Calculated properties

CaCr2F12 (P-1)
functional: r²SCAN+U+rVV10
elastic constant (C24): 0.3 GPa
elastic constant (C25): 2.8 GPa
elastic constant (C26): 3.1 GPa
elastic constant (C34): 2.4 GPa
elastic constant (C35): -3.0 GPa
elastic constant (C36): 5.0 GPa

ordered LaZn2Sn0.5Ge1.5 (P-4m2, tetragonal)
functional: DFT-r2SCAN
interband ε2 (3 eV): 19
interband ε2 (5 eV): 6.2

K2Mn(SO4)2·2H2O (P-1, triclinic)
functional: r²SCAN+U
electrons per atom (filled shells, S 3p): 1.2
band centre from the valence band top (filled shells, S 3p): -6.92 eV
electrons per atom (filled shells, O 2p): 5.0
band centre from the valence band top (filled shells, O 2p): -3.94 eV

olivine iron thiogermanate
functional: DFT-r2SCAN
electron density of states mass: 1.6 m_e
effective density of conduction states at 300 K: 5.2e+19 per cm³
distance to the next conduction band of its spin: 0.39 eV
hole mass: 6.8 m_e
hole density of states mass: 8.5 m_e
effective density of valence states at 300 K: 6.2e+20 per cm³

Li2Ba2CeO5 (C2/m, monoclinic)
functional: DFT-r2SCAN
elastic constant (C11): 126 GPa
elastic constant (C12): 46.5 GPa
elastic constant (C13): 53.9 GPa
elastic constant (C22): 184 GPa
elastic constant (C23): 55.4 GPa
elastic constant (C33): 116 GPa

Ta3Nb4Zn (P4/mmm, tetragonal)
functional: DFT-r2SCAN
volume: 17.5 Å³ per atom

Nb4GaSnC2 (P-6m2, hexagonal)
functional: DFT-r2SCAN
electrons per atom (filled shells, Nb 4d): 4.1
band centre from the Fermi level (filled shells, Nb 4d): -3.24 eV
electrons per atom (filled shells, Ga 4s): 1.1
band centre from the Fermi level (filled shells, Ga 4s): -6.41 eV
electrons per atom (filled shells, Ga 4p): 2.1
band centre from the Fermi level (filled shells, Ga 4p): -2.82 eV

ThMn2Ge2 (I4/mmm, tetragonal)
functional: DFT-r2SCAN
states at Fermi level with spin-orbit coupling: 0.26 per eV per atom

SrV(BO3)2 (P-1, triclinic)
functional: DFT-HSE06
theoretical least direct gap: 3.07 eV

Ba4CeIr3O12 (C2/m)
functional: DFT-r2SCAN
plasma frequency: 0.94 eV
rms Fermi velocity: 1.25 ×10⁵ m/s
resistivity times mean free path: 72.8 ×10⁻¹⁶ Ω m²
lowest plasma frequency: 0.89 eV
highest plasma frequency: 1.01 eV
resistivity times mean free path along best axis: 64.5 ×10⁻¹⁶ Ω m²

UGa3 (Pm-3m, cubic)
functional: DFT-r2SCAN
reflectance (450 nm): 65 %
reflectance (550 nm): 61 %
reflectance (633 nm): 58 %
reflectance (650 nm): 57 %

Rb2Ca2UO6 (C2/m, monoclinic)
functional: r²SCAN shifted to the HSE06 gap + spin-orbit coupling
refractive index at long wavelengths: 1.76
electronic permittivity: 3.11
refractive index at 589 nm: 1.79
birefringence at long wavelengths: 0.080
birefringence at 589 nm: 0.088
Abbe number: 36

V6CrFe2 (P-3m1)
functional: DFT-r2SCAN
plasma frequency: 3.90 eV
rms Fermi velocity: 3.06 ×10⁵ m/s
resistivity times mean free path: 10.9 ×10⁻¹⁶ Ω m²
lowest plasma frequency: 3.75 eV
highest plasma frequency: 3.97 eV
resistivity times mean free path along best axis: 10.5 ×10⁻¹⁶ Ω m²

C18H26N4O12Zn (P-1, triclinic)
functional: r²SCAN+rVV10 shifted to the HSE06 gap
refractive index at long wavelengths: 1.69
electronic permittivity: 2.85
refractive index at 589 nm: 1.72
birefringence at long wavelengths: 0.202
birefringence at 589 nm: 0.221
Abbe number: 34

Fe5Co4Ge (C2/m, monoclinic)
functional: DFT-r2SCAN
electrons per atom (filled shells, Fe 3d): 6.7
band centre from the Fermi level (filled shells, Fe 3d): -3.11 eV
electrons per atom (filled shells, Co 3d): 7.8
band centre from the Fermi level (filled shells, Co 3d): -2.67 eV
electrons per atom (filled shells, Ge 4s): 1.5
band centre from the Fermi level (filled shells, Ge 4s): -10.08 eV

Fe4InSb12 (Im-3, cubic)
functional: DFT-r2SCAN
bulk modulus: 73 GPa